r2SCAN predicts that Hf2ZrTi3Nb3Ga3 [Cmm2, No. 35] has a mean distance from Zr to its 14 nearest neighbours of 3.091 Å.
r2SCAN predicts that Zr2MnTi3Nb3Au3 [Cmm2] has a mean distance from Zr to its 14 nearest neighbours of 3.074 Å.